First-principles data

crystal & space group & theory & remark & HfTaS2Se2–HfTaTe2Se2 mixing energy (P2/m endmembers as reference) [meV/atom] \\
\hline
Hf2Ta2Te3SSe4 & Cm & LDA & doubtful: it includes the strain energy of another functional's geometry & 4.952 \\